When SiSe2 (P-3m1) is calculated with HSE06+D3(BJ) (remark: doubtful: it includes the strain energy of another functional's geometry), the ΔE (vs. C2221 phase) is -84.98 meV per atom.